Computed values

- N diffusion along the coincidence interface of Rh(111) with N-terminated wurtzite AlN(000-1), matched at 4:3 surface cells, rotated by 30°, AlN strained by -0.1% and -0.1%: RPBE (remark: the same calculation in r2SCAN missed its lab check; an idealized interface) energy of the substitutional N above the most stable state of N there 0.00 eV, energy of the interstitial N above the most stable state of N there 0.20 eV
- N diffusion along the coincidence interface of Ru(0001) with N-terminated WC-type TaN(0001), matched at 16:13 surface cells, rotated by 13.9°, TaN strained by 2.2% and 2.2%: DFT (PBEsol) (remark: the same calculation in r2SCAN missed its lab check; an idealized interface) energy of the substitutional N above the most stable state of N there 0.00 eV